Simulation summary

* Pt at the Si site with added H near the interface of a HfO2/SiO2 bilayer on Si0.75Ge0.25(001) strained to match Si, 3.1 Å into Si0.75Ge0.25 from interface 1 (top (001) face of Si0.75Ge0.25, in contact with SiO2): r2SCAN (remark: one site in one model; this method missed its lab check) relaxed Pt-H bond length, charge -1 1.603 Å, platinum–hydrogen harmonic stretching wavenumber, charge state -1 2064 cm⁻¹, anharmonic platinum-hydrogen stretching wavenumber, charge -1 1972 cm⁻¹, harmonic Pt-D stretching-mode wavenumber in the -1 charge state 1464 cm⁻¹, anharmonically corrected Pt-D stretch wavenumber for charge state -1 1418 cm⁻¹